First-principles data

We ran r2SCAN+U on FeF₃ (space group Cmmm, no. 65) and found that its highest magnetic moment on any atom is 4.07 μB, its magnetization is 0.00 T and its E(lowest non-FM order) − E(FM) is -119 meV per magnetic atom. When FeF3 (R-3c) is measured, the saturation magnetisation is 0.004 T (300 K, weak ferromagnetic moment). When FeF3 (pyrochlore, Fd-3m) is measured, the ordered moment is 3.32 μB (for Fe, neutron diffraction).